Computed values

Calculations on Li8Be4Sn3Ge (P-43m) with r2SCAN yield a Li2BeSn–Li2BeGe mixing energy (F-43m endmembers as reference) of 8.436 meV atom⁻¹.